ZnSn2O3 [Pmmn] by DFT-LDA => CBM effective mass 0.35 m₀
AgYBaSe3(110) slab [Cmcm], thickness t = 4.0 Å by r2SCAN+rVV10 => surface energy γ 0.82 J/m^2
SnTeS4 [Pmn2_1], freestanding sheet, N = 3 layers by HSE06+D3(BJ) => theoretical bandgap energy 1.34 eV
Ni3La2P4 [P-4m2], Co_Ni (site 3 of 3), 1/12 substitution by DFT (PBEsol) => density of states N(E) averaged over approximately EF ± 0.4 eV 0.446 states/eV per atom